[Cd(C4H4O6)(H2O)5] in aqueous solution, capped trigonal prismatic, singlet, ligand bound by 1 alcohol OH and 1 carboxyl O, protonated at alcohol O and coordinated alcohol O; ligand, in any protonation state: L-tartrate by ωB97M-V/SMD//B3LYP-D4 with no outer waters => intrinsic atomic orbital charge on Cd 1.59 e, intrinsic atomic orbital charge on the L-tartrate ligand -1.75 e, mean intrinsic atomic orbital charge per water ligand 0.03 e, intrinsic atomic orbital charge on the most positive H 0.429 e
H-covered (0001) face of 4H-SiC, reaction SiCl2(g) + H* → SiHCl2* (insertion in a surface bond) at a surface Si atom, 0.98 nm² supercell by rev-vdW-DF2//r²SCAN+rVV10 (remark: not checked against measurements) => adsorption energy before reaction (negative if bound) -0.31 eV, reaction energy (from the separated reactants to the product) -1.07 eV